With rev-vdW-DF2, we obtain for the band of the bend of OH bonded to Si (the lower in wavenumber of 2 such; one mode per cell) at the reacting site after the step O-SiMe3* + SiH(NMe2)3 → O-SiH(NMe2)2* + SiMe3(NMe2) (earlier: SiMe3(NMe2) binds at O-H and loses NMe2 as HNMe2) on (101) surface of α-cristobalite SiO₂ with 4.9 Q³ silanols/nm² (supercell cross-section 1.6 nm²) (remark: such values missed their lab check in r2SCAN+rVV10; the product may have lower forms) a harmonic vibrational frequency of 1033 cm⁻¹.
With r2SCAN + one-dimensional multiphonon theory with HSE06 coupling, we obtain for a substitutional Re impurity at the Al site (ReAl) in alpha-Al₂O₃ in R3̄c, no. 167 (total magnetic moment 1 μB for q = -3 and 0 μB for q = -4) (remark: one charge is never the lowest (negative U); an unsure charge correction; the repulsion is overstated; such values missed their lab check badly, and real capture can be far faster) a direct NMP electron capture cross section, 300 K, charge state -3 of 6.5e-20 cm².
With DD-PBE0 on HSE06 geometries, we obtain for the Ga–Si complex (GaSi–SiC) in 4H-SiC (4H polytype, charge 0, spin 1/2, on the hexagonal site of Si and the quasi-cubic site of C, about Cs symmetry, nucleus: Si with 3 Si at 2.15 to 2.16 Å and 1 Ga at 2.29 Å, part of the defect and with the most spin) (remark: the isotropic part lacks core polarization) an isotropic ²⁹Si hyperfine parameter A_iso of -38.9 MHz and an anisotropic ²⁹Si hyperfine constant b (A∥ = a + 2b) of -53.9 MHz.
With r2SCAN+rVV10, we obtain for the etch step (*N)SiF3 + HCl(g) → *NH + SiClF3(g) (HCl breaking the last Si-N back bond; once the site has reacted with 2 HF) on β-Si₃N₄(0001) with F and NH coverages of 6.0 and 6.0 nm⁻² (supercell cross-section 1.50 nm²) (remark: this method missed its lab check on barriers) an intrinsic activation barrier (referenced to the adsorbed reactants) of 1.29 eV, a TS energy relative to isolated reactants of 1.00 eV and an Ea,rev (from adsorbed products) of 1.55 eV.
Calculations on a Zn atom (bonded to 4 O at 1.85 to 2.08 Å) in amorphous mixed oxide of indium, gallium and zinc in the atomic proportions 2:1:3 (undefected host, quenched structure no. 5) with r2SCAN with semicore states (remark: such values missed their lab check; a learned potential made the glass) yield a ⁶⁷Zn quadrupole coupling constant (C_Q) of -29.8 MHz.
Calculations on an O atom (bonded to H and O) of intact adsorbed H2O2 on bare GaAs(110) surface (areal coverage of 0.74 per square nanometer) with HSE06 ΔSCF on r2SCAN+rVV10 geometries (remark: its lab check passed, but had no case like this; at best metastable, as a reacted form is lower; less sure, as electrons probably drifted into a level that the hole pulls down) yield an O 1s core ionization energy (relative to the vacuum level of the surface with no adsorbate, calibrated using one experimental peak) of 538.09 eV.
With PBE0-D3(BJ)//ωB97X-D3(BJ), we obtain for the gas-phase ligand exchange between Ir(hfac)(CO)₂ and AlCl₃ yielding IrCl(CO)₂ and Al(hfac)Cl₂ (hfac: hexafluoroacetylacetonate) (remark: not checked against measurements) a TS enthalpy at 298 K relative to separated reactants (singlet pathway, step 1 of 2) of -46.3 kJ/mol.
Calculations on the Si–Si complex (SiHf–SiHf) in ferroelectric orthorhombic HfO₂ (charge -2, C1 symmetry, local vibrational mode: the 3rd highest of 7) with DFT (r2SCAN) (remark: its lab check passed, but had no case like this) yield a harmonic frequency shift Δω of the defect with a ³⁰Si–³⁰Si pair relative to ²⁸Si–²⁸Si of -6.5 cm⁻¹.
With PBEsol ΔSCF on r2SCAN+rVV10 geometries, we obtain for a surface Pd atom (bonded to 9 Pd, and to Cl of the adsorbate; level with the adsorbate-free surface's top heavy atom; one of 6 alike) beside reacted Si2Cl6 (split into Cl3Si (on Pd), 2 × Cl (on Pd) and ClSi (on Pd)) on bare Pd(111) (coverage 0.95 per nm²) (remark: its lab check passed, but had no case like this; other products may be lower) a Pd 3d5/2 core-level binding energy relative to EF (calibrated against one experimental peak) of 334.98 eV and a Pd 3d5/2 chemical shift referenced to the substrate's own Pd 3d5/2 line of -0.10 eV.
Calculations on perovskite SrZrO3 with 2 Nd for Sr and 1 Sr vacancy in 8 formula units (lowest arrangement found, stress-free, space group Pm, pseudocubic axes a ≤ b ≤ c) with DFT-LDA (remark: the same calculation in PBEsol on the r2SCAN+rVV10 structure missed its lab check) yield an ion-clamped dielectric constant in the a direction of 4.65, an electronic dielectric constant ε∞ along b of 4.67 and a high-frequency dielectric constant along c of 4.76.
Calculations on interstitial H in non-crystalline SnO₂ (charge +1, H bonded to an O whose Sn neighbours lie at 2.01 and 2.22 Å, next O at 1.75 Å from the H) with DFT (r2SCAN) (remark: a learned potential made the glass; this method's wavenumbers just missed their lab check) yield a harmonic wavenumber of the O–H stretching mode of 3220 cm⁻¹, an O-H bond length of 0.990 Å and a Bader charge of H of 0.63 e.
With PBEsol on HSE06 geometries, we obtain for Zn on Si's site next to interstitial Cr in diamond cubic Si in Fd-3m (charge 0, spin 2, about Cs symmetry, nucleus: Si with 4 Si at 2.33 to 2.41 Å and 1 Cr at 2.55 Å, 2.55 Å from the atom with the most spin) a N↑ − N↓ in the atom's Voronoi cell of 0.085 electrons.
With BEEF-vdW on rev-vdW-DF2 geometries, we obtain for an ordered monolayer of the phosphonic acid C6H6F9O3P (R-PO(OH)2 → RPO3H* + H*, R = 1H,1H,2H,2H-perfluorohexyl, H* on a surface anion) on unmodified WO₃(001) in the monoclinic phase (remark: this kind of calculation missed its lab check; at one density or more, protons moved, so the layer isn't quite the equation's product) a grafting density σ with the lower energy per molecule (tested at 1.84 and 3.69) of 1.84 molecules/nm².
Calculations on Pd migration by the interstitial mechanism in TaN in P-62m with DFT (r2SCAN) (remark: not checked against measurements) yield an Em along [001] of 3.16 eV, an upper bound on the migration barrier for three-dimensional diffusion of 3.34 eV, a ΔE (true interstitial − most stable form, on a host atom's site) of 1.34 eV and a diffusion barrier between interstitial sites, excluding paths that rest on a host atom's site of 1.82 eV.
Calculations on an In atom (with a share of the trapped electrons; neighbours O at 2.04, 2.09 and 2.11 Å; nearest metal In at 2.88 Å; 1.65 Å from the defect) at an O vacancy (charge 0; the missing O was bonded to 3 In; nearest metals In at 1.6 Å, In at 1.7 Å, In at 2.0 Å and In at 3.8 Å) in amorphous ternary oxide containing indium and zinc in a mole ratio of 5 to 1 with LAK ΔSCF on r2SCAN geometries (remark: not checked against measurements; a learned potential made the glass) yield an In 3d XPS binding energy shift vs. the mean over In atoms in the defect-free film of -0.12 eV.
With rev-vdW-DF2//r2SCAN+rVV10, we obtain for the reaction O(surface) + Br2(g) → 2 Br(surface) + 1/2 O2(g) on initially bare bixbyite Y2O3(111), after replacing 3.1 O per nm² by 2 Br each (1.94 nm² cell) (remark: not checked against measurements; a rebuilt layer, which a real surface needn't reach) a ΔEr averaged over coverage from 0 to this value of -1.31 eV.